Zr₂CSe MAX phase | TPSS | electronic density of states near the Fermi level (within about 0.2 eV) 0.199 states/eV per atom
WMoC2 (space group R-3m) | PBE | electronic density of states near the Fermi level (within about 0.2 eV) 0.569 states/eV per atom | average Fermi velocity 6.200 10⁵ m/s
Hf₂Zr₃O₁₀ (space group C2/m) | SevenNet-l3i5 (machine-learned potential) | G_Hill 98.64 GPa | E_VRH 260.1 GPa | Poisson's ratio (Voigt–Reuss–Hill average) 0.318 | longitudinal sound speed in the polycrystalline material 6.877 km s⁻¹ | polycrystalline transverse sound velocity 3.551 km s⁻¹ | elastic-constant Debye temperature T_D 529.2 K
In₆GaAlN₈ (space group P3m1), biaxially strained by -1.5% in the (0001) plane | GFN1-xTB (tight binding) | mean atomic volume 15.7 Å³ per atom
TaNb₃VN₅ (space group R3m), at p = 2 GPa | r2SCAN | mean atomic volume 10.3 Å³ per atom
ScInBi₂O₆ (space group R3), +6.75% shear deformation between [0001] and [112̄0] | SevenNet-l3i5 (machine-learned potential) | ΔE vs. the undeformed cell 8.595 meV atom⁻¹ | shearing stress 2.789 GPa
TiPdSi (space group F-43m) | PBE+SOC | mean atomic volume 16.9 Å³ per atom
Ni₃Cu₄ (space group I4/mmm) | PBEsol | unit-cell edge length a 2.487 Å | cell length c 24.64 Å | mass density 9.381 g cm⁻³ | mean NN distance 2.464 Å
Mg₂ZnSTe₂ (space group P3m1) | HSEsol | calculated E_g (direct) 1.375 eV
Be₁₂Pt (space group I4/mmm), +1.5% strain applied along the [001] axis | AM05 | mean atomic volume 8.4 Å³ per atom
Tl₉Sb₂AsS₉ (space group P3m1), biaxially strained by +3% in the (112̄0) plane | HSE06@PBE | calculated E_g (direct) 2.219 eV
Li₂PbSn (space group P4/mmm), +3% strain applied along the [110] axis | PBE (remark: doubtful: the k-mesh, or the interpolation on it, may be too coarse) | electronic density of states near the Fermi level (within about 0.2 eV) 0.389 states/eV per atom | average Fermi velocity 9.992 10⁵ m/s
SnGeSeTe, sheet, +0.8% uniaxial strain along a shortest lattice vector | LDA (remark: doubtful) | ionisation energy 4.18 eV
Cu2CdZnO4 (space group P4/mmm) | SevenNet-l3i5 (machine-learned potential) | mean atomic volume 10.8 Å³ per atom
GaBi (gallium bismuthide) (space group Pm3̄m) | r²SCAN+SOC | electronic density of states near the Fermi level (within about 0.2 eV) 0.569 states/eV per atom
LiAsF₆ (lithium hexafluoroarsenate) (space group R3̄), uniaxial [112̄0] strain of -3%, laterally clamped | PBEsol | calculated energy band gap 5.05 eV